Computed values

Within optB88-vdW, Sr3Ni3Ga4 (R3m, no. 160) (remark: doubtful: the average over energy may be far from the value at the Fermi level itself, and can even change the other way) is found to have a density of states N(E) averaged over approximately E_F ± 0.4 eV of 0.515 states/eV per atom.

Within EAM (force field), Co3Cu3Ni2 (P2/m, no. 10) is found to have a VRH shear modulus G of 68.95 GPa, an aggregate Young's modulus Y (VRH) of 180.8 GPa, a maximum zone-centre phonon frequency ω_max of the modelled cell of 306.2 1/cm, a mixing enthalpy with respect to P2/m Co3Ni5 and P2/m Co3Cu5 of 9.079 meV atom⁻¹, a Poisson's ratio from the Hill-averaged bulk and shear moduli of 0.311 and a longitudinal wave speed c_L in a polycrystal of 5.313 km/s.

Within HSE, RbCdSbBr3Cl3 (P1) (remark: doubtful: it includes the strain energy of another functional's geometry) is found to have a mixing enthalpy with respect to P312 RbCdSbCl6 and P312 RbCdSbBr6 of 0.545 meV atom⁻¹.

Within r2SCAN+rVV10, TiMo7 (R-3m, no. 166) is found to have a density of states N(E) averaged over approximately E_F ± 0.4 eV of 0.502 states/eV per atom.

Within HSE, La4Cu4O4SSe3 (P4mm, no. 99) is found to have a theoretical maximum gap around the Fermi energy of 2.730 eV and a theoretical energy gap between occupied and unoccupied states of 2.730 eV.

Within vdW-DF2, Ti3NiS6 (R-3, no. 148) (remark: doubtful: it includes the strain energy of another functional's geometry) is found to have a formation energy per atom of -1.29 eV per atom.

ordered AgTe0.5S0.5 (Pc, no. 7) was studied in r²SCAN, where its unit-cell parameter a equals 4.352 Å, its b equals 5.589 Å and its cell parameter along the c axis equals 8.743 Å.

Within GGA-PBEsol, a neutral V(Mo) center (site 3 of 3) in W2Mo3AlN6 (P3m1, no. 156) (48-atom cell) is found to have a density of states N(E) averaged over approximately E_F ± 0.4 eV of 0.549 states/eV per atom.

Ag6SiSO8 (I41/amd, no. 141) was studied in HSE, where its theoretical maximum gap around the Fermi energy equals 1.078 eV and its theoretical energy gap between occupied and unoccupied states equals 0.904 eV.

Ag substituting for Sn in SrSnO3 (Imma) (12.5% Ag) was studied in GGA-PBEsol, where its total magnetic moment per cell equals 1 μ_B and its largest single-site spin moment (m_max) equals 0.299 μ_B.

inverse Heusler Fe2CoGe was studied in DFT-LDA, where its density of states N(E) averaged over approximately E_F ± 0.4 eV equals 0.821 states/eV per atom, its electron spin polarization in an energy window around E_F equals -17.43 % and its largest single-site spin moment (m_max) equals 2.576 μ_B.

the (10-10) Zr3RhPd2Al3 surface (P-62m, no. 189) (12.4 Å film) was studied in HSE, where its density of states N(E) averaged over approximately E_F ± 0.2 eV equals 0.491 states/eV per atom.

Within PET-OMat-S (machine-learned potential), Hf substituting for Ga (site 2 of 2) in monoclinic Ga2S3 (Cc) (1 in 12) is found to have a ΔE_sub of -1.20 eV.

Y2SiS (I41/amd) was studied in GGA-PBEsol, where its density of states N(E) averaged over approximately E_F ± 0.4 eV equals 0.271 states/eV per atom.

Within r2SCAN+SOC, SrScP (P4/nmm, no. 129) is found to have a formation energy per atom of -1.06 eV per atom.

Within optB88-vdW, the (11-20) surface of HgZn3Se4 (P3m1) (6.1 Å film) is found to have an ionisation energy of 6.02 eV.